Simulation summary

Ta2O4Se (space group C2/m), at 6 GPa; DFT-PBEsol; mean atomic volume: 20.2 Å3/atom
ZrGeSi4O12 (space group C2); rigid-ion Morse (force field); mean atomic volume: 13.9 Å3/atom